| Formula | Space group | Case | Functional | Remark | Result |
|---|---|---|---|---|---|
| Cu2SiTe4 | I-42m | neutral vacancy on the Cu sublattice, 35-atom host supercell | vdW-DF3-opt1 | - | density of states within about 0.4 eV of the Fermi energy 0.658 states/eV per atom |
| Ca2CdI6 | P-31m | - | MACE-MPA-0+D3(BJ) (machine-learned potential) | - | K0 13 GPa |
| KAg3ZrSe4 | P-43m | - | DFT-PBEsol | - | formation energy from the elements -0.70 eV atom⁻¹ |
| Pt6Ge3Si (010) | Amm2 | film 5.2 angstroms in thickness | DFT-PBEsol | - | electron work function 5.13 eV |
| CuZn2Al (100) | I4/mmm | film 7.5 angstroms in thickness | DFT (r2SCAN) | doubtful | density of states within about 0.2 eV of the Fermi energy 0.435 states/eV per atom |
| Sc9HfAl2 | P4/mmm | neutral vacancy on the Sc sublattice (site 4 of 4), 24-atom host supercell | DFT (r2SCAN) | - | average outward relaxation of the first-neighbor shell around the defect -0.009 Å; maximum change in position of a host atom 0.224 Å |
| TlInF3 (010) | C2/m | film 6.5 angstroms in thickness | HISS | doubtful: it includes the strain energy of another functional's geometry | specific surface energy 0.26 J/m² |
| MoPt9In2 | P4/mmm | Zn replacing Pt (site 3 of 4), on 1 of 18 sublattice sites | HSE03 | - | density of states within about 0.4 eV of the Fermi energy 0.450 states/eV per atom |
| B4PAs2Sb (11-20) | R3m | film 8.5 angstroms in thickness | PET-MAD-S 1.6 (machine-learned potential) | - | specific surface energy 1.42 J/m² |
| SrZnBiSb | I4/mmm | - | PET-OMat-S (machine-learned potential) | - | Hill shear modulus 19.24 GPa; VRH Young's modulus 49.35 GPa; C11 72.54 GPa; C12 31.74 GPa; C13 25.88 GPa; C33 42.82 GPa |
| Hf4ZrCo5 | P4/mmm | - | hybrid DFT (HSE06) | - | spin polarisation near the Fermi level 64.21 % |
| Cd2GeAs4 | Pnma | Tl substituting for Ge, 1 in 4 | SCAN | doubtful | calculated energy separation between the highest filled and lowest empty states 0.000 eV |
| ErIr2Si2 | I4/mmm | - | hybrid DFT (HSE06) | - | calculated band gap Eg 0.00 eV |
| CaAg5F8 | I-4 | Cu replacing Ag (4-fold site), on 1 of 10 sublattice sites | MGGAC | doubtful: the run may have ended in a false, metastable or unconverged electronic or spin state | total magnetic moment per cell 0.003 μB; maximum atom-resolved spin moment 0.008 μB |
| CoNi3Cu2 (100) | Pmn2_1 | film 3.7 angstroms in thickness | hybrid DFT (HSE06) | - | density of states within about 0.2 eV of the Fermi energy 0.201 states/eV per atom; maximum atom-resolved spin moment 2.217 μB |
| PdPbF6 (11-20) | R-3m | film 7.3 angstroms in thickness | DFT-PBEsol | - | E_vac − E_VBM 8.33 eV |
| ZrTiSi (001) | I4/mmm | film 14.7 angstroms in thickness | hybrid DFT (HSE06) | - | electron work function 3.30 eV |
| ScTi2Fe3 (101) | P4/mmm | film 11.2 angstroms in thickness | optPBE-vdW | doubtful: it includes the strain energy of another functional's geometry | specific surface energy 2.45 J/m² |
| Mg2LaAg | F-43m | K replacing La, on 1 of 8 sublattice sites | DFT-PBEsol | - | density of states within about 0.4 eV of the Fermi energy 0.623 states/eV per atom |
| Cs2AuH5 | I4mm | - | TASK | - | reciprocal of the direction-averaged inverse hole effective mass 1.956 mₑ |
| BiTeCl | P63mc | sheet, 1 layer | r2SCAN+D3(BJ) | - | cleaving energy 0.26 J/m² |
| WAl | - | (001) film, about 11 Å thick | DFT-PBEsol | - | a-axis length 4.390 Å; average nearest-neighbor distance 2.656 Å; z_max − z_min of the atomic positions 9.437 Å |
| Co2AuCu3Sn6 (11-20) | P312 | film 3.5 angstroms in thickness | PET-OMat-S (machine-learned potential) | - | specific surface energy 0.79 J/m² |
| YCu2Ga2 | P4/nmm | - | PET-OMat-S (machine-learned potential) | without LO-TO splitting | highest-frequency Γ mode without LO–TO splitting 245 cm-1 |
| SrCu2SiS4 | I-42m | (100) surface, 12.3 Å film | hybrid DFT (HSE06) | - | E_vac − E_VBM 5.60 eV |
| Zr2Pt3Se10 | C2/m | sheet, 2L | HSE06+D3(BJ) | doubtful | CBM effective mass 0.57 mₑ |
| Au8In | C2/m | - | GAM | - | density of states within about 0.4 eV of the Fermi energy 0.269 states/eV per atom |
| yttrium tetraboride (YB4) | P4/mbm | Sr replacing Y, on 1 of 8 sublattice sites | DFT (r2SCAN) | - | density of states within about 0.4 eV of the Fermi energy 0.118 states/eV per atom |
| Hf3Pd2NiGaAl2 (010) | Amm2 | film 6.1 angstroms in thickness | DFT-PBEsol | - | density of states within about 0.2 eV of the Fermi energy 0.924 states/eV per atom |
| HfZrTaSi6 | P2 | - | HISS | - | density of states within about 0.4 eV of the Fermi energy 0.206 states/eV per atom |
| In3Ga5As8 | P1 | neutral vacancy on the As sublattice (site 7 of 8), 32-atom host supercell | hybrid DFT (HSE06) | - | calculated width of the largest electronic gap close to EF 0.425 eV; calculated energy separation between the highest filled and lowest empty states 0.000 eV |
| Fe3Co4 | - | (001) film, t_film ≈ 10 Å, surface ∥ parent {100}_cubic | hybrid DFT (HSE06) | - | calculated band gap Eg 0.00 eV |